{"compound": "Zr2Zn3", "space_group": "Cmcm", "method": "GGA-PBEsol", "bulk modulus K [GPa]": 110}
{"compound": "Ba2N2At", "space_group": "P-1", "method": "GGA-PBEsol", "mean density of states in a window of roughly ±0.4 eV centred on EF [states/eV per atom]": 0.405}
{"compound": "LiMgLa2Rh2Si4", "space_group": "C222", "method": "GGA-PBEsol", "remark": "doubtful: it relaxed to a cell whose proportions differ from the given one's by over 8%", "mean density of states in a window of roughly ±0.4 eV centred on EF [states/eV per atom]": 0.613, "Hill shear modulus [GPa]": 53.18, "Hill-averaged Young's modulus [GPa]": 137.2, "highest Gamma-point phonon wavenumber of the calculated cell [cm-1]": 470.3, "mixing energy relative to MgLaRhSi2 and LiLaRhSi2 in the I-4m2 structure [meV atom⁻¹]": 12.37, "polycrystalline Poisson's ratio ν (Hill average)": 0.290}
{"compound": "Heusler MnRh2Al (110) surface", "system": "4.2 Å thick film", "method": "optB86b-vdW", "remark": "doubtful: it includes the strain energy of another functional's geometry", "surface energy σ [J/m²]": 2.34}
{"compound": "Pb4SnSSe4", "space_group": "C2/m", "method": "r²SCAN", "unit-cell parameter a [Å]": 14.32, "b lattice parameter [Å]": 4.317, "cell length c [Å]": 10.58, "volumetric mass density [g/cm³]": 7.559, "mean nearest-neighbour distance [Å]": 3.013, "lattice angle β of the conventional cell [°]": 119.5}
{"compound": "Ru3Pd2Ni3Ge8", "space_group": "Pm", "system": "neutral Ru interstitial (Ru_i), 32-site supercell", "method": "LDA", "mean density of states in a window of roughly ±0.4 eV centred on EF [states/eV per atom]": 0.399}
{"compound": "Cd2HgTe3", "space_group": "P3m1", "method": "HSE", "calculated largest Eg near the Fermi energy [eV]": 0.772, "calculated electronic gap between occupied and empty levels [eV]": 0.772}
{"compound": "HfTi2NbN4", "space_group": "P4mm", "system": "neutral Ti on the Nb site (Ti_Nb), pure-element reservoirs, 32-atom supercell", "method": "optPBE-vdW", "remark": "doubtful: it includes the strain energy of another functional's geometry", "formation enthalpy [eV]": -1.57}
{"compound": "HgPb2Br4", "space_group": "C2/m", "method": "HSE12s", "calculated energy band gap [eV]": 1.98}
{"compound": "Nb4VTl", "space_group": "Amm2", "method": "r2SCAN-L", "remark": "doubtful: it includes the strain energy of another functional's geometry", "mixing energy relative to V5Tl and Nb5Tl in the Cmmm structure [meV atom⁻¹]": 39.17}
{"compound": "WCrCo2", "space_group": "P4/mmm", "method": "rev-vdW-DF2", "mean density of states in a window of roughly ±0.4 eV centred on EF [states/eV per atom]": 0.912}
{"compound": "ZrSn2S2Se4", "system": "sheet", "method": "r²SCAN", "remark": "doubtful", "conduction band minimum below the vacuum level [eV]": 5.62}
{"compound": "LiTiFePt", "space_group": "F-43m", "method": "PET-OMat-S (machine-learned potential)", "bulk modulus K [GPa]": 100}
{"compound": "Cs3MnI5", "space_group": "I4/mcm", "method": "HSE", "calculated largest Eg near the Fermi energy [eV]": 4.306, "calculated electronic gap between occupied and empty levels [eV]": 4.306, "largest on-site spin moment [Bohr magnetons]": 4.598}
{"compound": "In5CP2N2", "space_group": "C2/m", "method": "LDA", "remark": "doubtful: it includes the strain energy of another functional's geometry", "formation energy per atom [eV/atom]": 0.44}
{"compound": "GeSiCSn", "space_group": "Pmc21", "system": "substitutional Ga impurity at the Si site (Ga_Si), site fraction 1/8", "method": "PET-OMat-S (machine-learned potential)", "substitution energy E_sub [eV]": 0.57}